DFT results

Within WC, AgS4Br (I4_1/a, tetragonal) is found to have a volume of 25.5 Å³/atom.

Li4In3GaSe8 (R3m) (+0.5% biaxial strain in the (0001) plane) was studied in GGA-PBE, where its cell parameter a equals 8.409 angstrom, its unit-cell edge length c equals 20.77 angstrom, its D_calc equals 4.206 g/cm³, its avg. NN distance rNN equals 2.497 angstrom, its smallest first-neighbour distance of gallium equals 2.330 angstrom and its maximum first-shell bond length around gallium equals 2.580 angstrom.

Within HSE06@PBE, SnBaO2 (P4mm, tetragonal) (on the lattice of PbSnO2) is found to have a calculated direct band gap of 2.146 eV.

Within GGA-PBEsol, high quartz (SiO2) (+2% biaxial strain in the (10-10) plane, other dimensions held) (remark: doubtful) is found to have a reciprocal of the direction-averaged inverse hole effective mass of 2.742 m0.

BC2P (P222_1, orthorhombic) was studied in PBE0@PBE, where its calculated E_gap equals 2.27 eV.

A free-standing 2D crystal of TaSe2 (+2% biaxial strain in its plane) was studied in GGA-PBE (remark: without LO-TO splitting), where its highest Γ-point phonon frequency equals 241 1/cm.

Hf2CaBaO6 (P4mm, tetragonal) was studied in vdW-DF-cx, where its volume equals 14.2 Å³/atom.

Cd2SeTe (P-4m2, tetragonal) was studied in GGA-PBE, where its enthalpy of formation equals -0.53 eV atom⁻¹.